[r²SCAN] CaAu8 (space group I4/mmm): D(EF) with spin-orbit interaction = 0.34 per eV per atom
[r²SCAN+U+rVV10] FeHg3O2F6 (space group R-3m, no. 166): D(EF) with spin-orbit interaction = 0.36 per eV per atom
[r²SCAN] Sn8Pd3Ca3 (space group C2/m, no. 12): D(EF) with spin-orbit interaction = 0.42 per eV per atom
[r²SCAN+U+rVV10] K2MnI5 (space group I4mm): D(EF) with spin-orbit interaction = 0.07 per eV per atom